Lu₄NO₃ (No. 221), at the lattice parameters of Sc₄NO₃ | GAM | density of states within about 0.2 eV of the Fermi energy: 0.265 states/eV per atom | G_VRH: 145.7 GPa | isotropic Young's modulus in the Voigt–Reuss–Hill (VRH) scheme: 378.1 GPa | second-order elastic constant C11: 702.2 GPa | second-order elastic constant C12: 116.9 GPa | second-order elastic constant C44: 87.58 GPa